DFT results

amorphous multicomponent oxide with In, Ga and Zn cations in a mole ratio of 2:1:1, Zn atom (bonded to 5 O; to 4 O without the defect; 3.57 Å from the defect) at an O vacancy holding one H (charge -1; as H on metal; the missing O was bonded to 3 In and 1 Zn; nearest metals In at 1.8 Å, In at 2.1 Å, Zn at 2.2 Å, In at 2.3 Å and Ga at 3.2 Å)
functional: LAK on r2SCAN geometries
remark: such values missed their lab check; a learned potential made the glass; it may ionize in a larger cell; metals trap two of the electrons, and in HSE06 such forms are almost never as stable as charge +1
⁶⁷Zn quadrupole coupling constant (C_Q): -30.6 MHz

low-density a-InGaZnO$_{4}$ (ρ = 4.75 g/cm³), Zn atom (bonded to 4 O; 3.07 Å from the defect) at an O vacancy holding one H (charge -1; as H on metal; the missing O was bonded to 3 In; nearest metals In at 1.7 Å, In at 1.7 Å, In at 2.2 Å, Zn at 3.1 Å and Zn at 3.3 Å)
functional: HSE06 on r2SCAN geometries
remark: such values missed their lab check; a learned potential made the glass; it may ionize in a larger cell; metals trap two of the electrons, and in HSE06 such forms are almost never as stable as charge +1
⁶⁷Zn quadrupole coupling constant (C_Q): 10.9 MHz

amorphous Ga-Zn oxide (Ga:Zn = 1:5), Zn atom (bonded to 4 O; 3.57 Å from the defect) at interstitial H (charge +1; as a hydroxyl; nearest metals Zn at 2.3 Å, Zn at 2.5 Å, Zn at 2.5 Å, Zn at 2.6 Å and Zn at 2.7 Å)
functional: LAK on r2SCAN geometries
remark: such values missed their lab check; a learned potential made the glass
⁶⁷Zn quadrupole coupling constant (C_Q): 15.8 MHz

amorphous In-Ga-Zn oxide (In:Ga:Zn = 4:1:1), Zn atom (bonded to 5 O at 1.91 to 2.37 Å), defect-free, quenched sample 5
functional: r2SCAN with semicore states
remark: such values missed their lab check; a learned potential made the glass
⁶⁷Zn quadrupole coupling constant (C_Q): -21.8 MHz

amorphous multicomponent oxide with In, Ga and Zn cations in a mole ratio of 1:1:2, Zn atom (bonded to 4 O; 3.77 Å from the defect) at interstitial H (charge -1; as H on metal; nearest metals Zn at 1.6 Å, Ga at 1.7 Å, Ga at 3.5 Å, In at 3.5 Å and In at 3.6 Å)
functional: HSE06 on r2SCAN geometries
remark: such values missed their lab check; a learned potential made the glass; usually not the lowest form at this charge
⁶⁷Zn quadrupole coupling constant (C_Q): 30.5 MHz

gallium zinc oxide (amorphous, 1 Ga per 1 Zn), Zn atom (bonded to 4 O and 1 H; to 4 O without the defect; 1.99 Å from the defect) at interstitial H (charge -1; as H on metal; nearest metals Zn at 1.6 Å, Zn at 2.0 Å, Zn at 3.2 Å, Ga at 3.2 Å and Zn at 3.5 Å)
functional: DFT-r2SCAN
remark: such values missed their lab check; a learned potential made the glass; usually not the lowest form at this charge
⁶⁷Zn quadrupole coupling constant (C_Q): 25.3 MHz
quadrupole asymmetry parameter η: 0.35

gallium zinc oxide (amorphous, 5 Ga per 1 Zn), Zn atom (bonded to 4 O; 3.28 Å from the defect) at an O vacancy holding one H (charge +1; as H on metal; the missing O was bonded to 3 Ga; nearest metals Ga at 1.6 Å, Ga at 2.0 Å, Ga at 3.0 Å, Ga at 3.1 Å and Zn at 3.3 Å)
functional: LAK on r2SCAN geometries
remark: such values missed their lab check; a learned potential made the glass; includes a lasting rearrangement of the glass; the sign means little, as η is near 1
⁶⁷Zn quadrupole coupling constant (C_Q): 34.1 MHz

amorphous In-Zn oxide (In:Zn = 1:3), Zn atom (bonded to 4 O at 1.96 to 2.01 Å), defect-free, quenched sample 7
functional: r2SCAN with semicore states
remark: such values missed their lab check; a learned potential made the glass; the sign means little, as η is near 1
⁶⁷Zn quadrupole coupling constant (C_Q): -18.2 MHz

amorphous In-Ga-Zn oxide (In:Ga:Zn = 5:1:6), Zn atom (bonded to 4 O; 3.58 Å from the defect) at an O vacancy (charge +2; the missing O was bonded to 2 In and 2 Zn; nearest metals Zn at 2.1 Å, In at 2.2 Å, In at 2.6 Å, Zn at 2.8 Å and Zn at 3.1 Å)
functional: DFT-r2SCAN
remark: such values missed their lab check; a learned potential made the glass
⁶⁷Zn quadrupole coupling constant (C_Q): 16.5 MHz
quadrupole asymmetry parameter η: 0.84

gallium zinc oxide (amorphous, 1 Ga per 2 Zn), Zn atom (bonded to 4 O at 1.94 to 2.02 Å), quenched, defect-free, sample ID 6
functional: LAK on r2SCAN geometries
remark: such values missed their lab check; a learned potential made the glass
⁶⁷Zn quadrupole coupling constant (C_Q): 29.0 MHz

amorphous multicomponent oxide with In, Ga and Zn cations in a mole ratio of 3:2:1, Zn atom (bonded to 4 O at 1.93 to 2.20 Å), quenched, defect-free, sample ID 5
functional: r2SCAN with semicore states
remark: such values missed their lab check; a learned potential made the glass
⁶⁷Zn quadrupole coupling constant (C_Q): -27.6 MHz

amorphous multicomponent oxide with In, Ga and Zn cations in a mole ratio of 2:1:3, Zn atom (bonded to 5 O; 3.38 Å from the defect) at an O vacancy holding one H (charge -1; as H on metal; the missing O was bonded to 2 In and 2 Zn; nearest metals Zn at 1.7 Å, In at 1.8 Å, Zn at 2.0 Å, In at 2.4 Å and In at 3.5 Å)
functional: LAK on r2SCAN geometries
remark: such values missed their lab check; a learned potential made the glass; it may ionize in a larger cell; metals trap two of the electrons, and in HSE06 such forms are almost never as stable as charge +1
⁶⁷Zn quadrupole coupling constant (C_Q): -16.4 MHz

amorphous multicomponent oxide with In, Ga and Zn cations in a mole ratio of 1:2:1, Zn atom (bonded to 4 O; 3.73 Å from the defect) at an O vacancy (charge 0; the missing O was bonded to 1 In and 2 Ga; nearest metals Ga at 1.5 Å, Ga at 1.8 Å, In at 2.9 Å, In at 2.9 Å and Zn at 3.2 Å)
functional: HSE06 on r2SCAN geometries
remark: such values missed their lab check; a learned potential made the glass
⁶⁷Zn quadrupole coupling constant (C_Q): 25.7 MHz

amorphous multicomponent oxide with In, Ga and Zn cations in a mole ratio of 2:1:2, Zn atom (bonded to 4 O; 3.80 Å from the defect) at an O vacancy (charge 0; the missing O was bonded to 2 Ga and 1 Zn; nearest metals Ga at 1.3 Å, Zn at 1.9 Å, Ga at 2.7 Å, Zn at 2.8 Å and In at 3.4 Å)
functional: HSE06 on r2SCAN geometries
remark: such values missed their lab check; a learned potential made the glass; includes a lasting rearrangement of the glass
⁶⁷Zn quadrupole coupling constant (C_Q): 28.7 MHz

indium zinc oxide (amorphous, 1 In per 5 Zn), Zn atom (bonded to 4 O; 3.78 Å from the defect) at an O vacancy holding two H (charge +2; as one H on metal and a hydroxyl; the missing O was bonded to 2 In and 2 Zn; nearest metals Zn at 1.9 Å, Zn at 1.9 Å, In at 2.6 Å, In at 2.9 Å and Zn at 3.3 Å)
functional: HSE06 on r2SCAN geometries
remark: such values missed their lab check; a learned potential made the glass
⁶⁷Zn quadrupole coupling constant (C_Q): 14.6 MHz

indium zinc oxide (amorphous, 1 In per 2 Zn), Zn atom (bonded to 4 O; 3.96 Å from the defect) at interstitial H (charge +1; as a hydroxyl; nearest metals In at 2.5 Å, In at 2.5 Å, In at 2.6 Å, In at 2.7 Å and In at 3.5 Å)
functional: DFT-r2SCAN
remark: such values missed their lab check; a learned potential made the glass; includes a lasting rearrangement of the glass; the sign means little, as η is near 1
⁶⁷Zn quadrupole coupling constant (C_Q): -20.4 MHz
quadrupole asymmetry parameter η: 0.90

amorphous multicomponent oxide with In, Ga and Zn cations in a mole ratio of 1:4:1, Zn atom (bonded to 4 O; 2.77 Å from the defect) at an O vacancy with one H 2.5 Å away (charge +1; as H on metal; the missing O was bonded to 3 Ga; the metals nearest to the vacant site are Ga at 1.8 Å, Ga at 2.2 Å, Ga at 2.3 Å, Zn at 2.8 Å and Ga at 3.1 Å)
functional: DFT-r2SCAN
remark: such values missed their lab check; a learned potential made the glass
⁶⁷Zn quadrupole coupling constant (C_Q): 26.6 MHz
quadrupole asymmetry parameter η: 0.31

indium zinc oxide (amorphous, 1 In per 1 Zn), Zn atom (bonded to 4 O at 1.93 to 2.04 Å), quenched, defect-free, sample ID 7
functional: LAK on r2SCAN geometries
remark: such values missed their lab check; a learned potential made the glass
⁶⁷Zn quadrupole coupling constant (C_Q): 11.8 MHz

indium zinc oxide (amorphous, 2 In per 1 Zn), Zn atom (bonded to 4 O; 3.85 Å from the defect) at interstitial H (charge -1; as a hydroxyl; nearest metals Zn at 2.5 Å, In at 2.5 Å, Zn at 2.5 Å, In at 2.9 Å and Zn at 3.1 Å)
functional: DFT-r2SCAN
remark: such values missed their lab check; a learned potential made the glass; it may ionize in a larger cell; metals trap two of the electrons, and in HSE06 such forms are almost never as stable as charge +1
⁶⁷Zn quadrupole coupling constant (C_Q): 34.9 MHz
quadrupole asymmetry parameter η: 0.34

amorphous In-Ga-Zn oxide (In:Ga:Zn = 1:1:4), Zn atom (bonded to 4 O at 1.92 to 2.10 Å), defect-free, quenched sample 5
functional: r2SCAN with semicore states
remark: such values missed their lab check; a learned potential made the glass
⁶⁷Zn quadrupole coupling constant (C_Q): 24.6 MHz

amorphous multicomponent oxide with In, Ga and Zn cations in a mole ratio of 1:3:6, Zn atom (bonded to 4 O; 3.07 Å from the defect) at an O vacancy holding one H (charge -1; as H on metal; the missing O was bonded to 4 Zn; nearest metals Zn at 1.6 Å, Zn at 1.8 Å, Zn at 1.8 Å, Zn at 2.3 Å and Zn at 3.1 Å)
functional: LAK on r2SCAN geometries
remark: such values missed their lab check; a learned potential made the glass; metals trap two of the electrons, and in HSE06 such forms are almost never as stable as charge +1
⁶⁷Zn quadrupole coupling constant (C_Q): 18.3 MHz

amorphous multicomponent oxide with In, Ga and Zn cations in a mole ratio of 3:1:1, Zn atom (neighbours O at 2.00, 2.02, 2.05 and 2.11 Å; H at 1.72 Å; nearest metal In at 2.81 Å; 1.72 Å from the defect) at interstitial H (charge -1; as H on metal; nearest metals Zn at 1.7 Å, In at 1.8 Å, Zn at 2.8 Å, Ga at 3.1 Å and In at 3.2 Å)
functional: LAK on r2SCAN geometries
remark: such values missed their lab check; a learned potential made the glass; usually not the lowest form at this charge; the sign means little, as η is near 1
⁶⁷Zn quadrupole coupling constant (C_Q): 9.6 MHz
quadrupole asymmetry parameter η: 0.98

amorphous multicomponent oxide with In, Ga and Zn cations in a mole ratio of 1:3:2, Zn atom (bonded to 4 O; 2.57 Å from the defect) at interstitial H (charge +1; as a hydroxyl; nearest metals Ga at 2.4 Å, Zn at 2.6 Å, Ga at 2.7 Å, Ga at 2.9 Å and Zn at 3.0 Å)
functional: DFT-r2SCAN
remark: such values missed their lab check; a learned potential made the glass
⁶⁷Zn quadrupole coupling constant (C_Q): 16.8 MHz
quadrupole asymmetry parameter η: 0.71

gallium zinc oxide (amorphous, 2 Ga per 1 Zn), Zn atom (bonded to 4 O at 1.93 to 2.05 Å), quenched, defect-free, sample ID 6
functional: LAK on r2SCAN geometries
remark: such values missed their lab check; a learned potential made the glass
⁶⁷Zn quadrupole coupling constant (C_Q): 32.5 MHz

amorphous multicomponent oxide with In, Ga and Zn cations in a mole ratio of 2:3:1, Zn atom (bonded to 4 O; 3.71 Å from the defect) at an O vacancy with one H 2.0 Å away (charge -1; as H on metal; the missing O was bonded to 1 In and 2 Ga; the metals nearest to the vacant site are In at 1.5 Å, Ga at 2.0 Å, Ga at 2.6 Å, Zn at 3.3 Å and Ga at 3.4 Å)
functional: HSE06 on r2SCAN geometries
remark: such values missed their lab check; a learned potential made the glass; it may ionize in a larger cell; metals trap two of the electrons, and in HSE06 such forms are almost never as stable as charge +1
⁶⁷Zn quadrupole coupling constant (C_Q): 19.5 MHz